[r²SCAN] AgCu2PS4 (Pmn2_1), under uniaxial strain of +1.6% in the [010] direction: lowest q = 0 optical phonon frequency ν_opt (minus sign if imaginary) = 40.33 cm^-1, ⟨ε∞⟩ = 7.831, polarization-averaged long-wavelength refractive index = 2.798
[r²SCAN] Al7Sn3 (C2/m): lowest q = 0 optical phonon frequency ν_opt (minus sign if imaginary) = 33.09 cm^-1